Compound & Symmetry & System & Method & Bulk modulus [GPa] & experiment \\
\hline
tetragonal Sc₂Al₂As₃N & #139 & - & MACE-MPA-0 (machine-learned potential) & 89 & - \\
Hf2VNbN4 & P-6m2 & - & PET-MAD-S 1.6 (machine-learned potential) & 265 & - \\
W2S3Te & Pmc21 & - & PET-OMat-S+D3(BJ) (machine-learned potential) & 57 & - \\
trigonal Sn₃SSeTe & #156 & - & DFT-r2SCAN & 34 & - \\
tetragonal ScBSe₃ & #119 & - & PET-MAD-S 1.6 (machine-learned potential) & 79 & - \\
cubic MgLu₂Al & #225 & - & r²SCAN+rVV10 & 64 & - \\
TiC & Fm-3m & on the lattice of HfC & DFT-PBE & 90 & unstrained TiC (rock-salt, Fm-3m): bulk modulus 242.2 GPa \\
tetragonal NaPb & #123 & - & DFT-PBE & 22 & - \\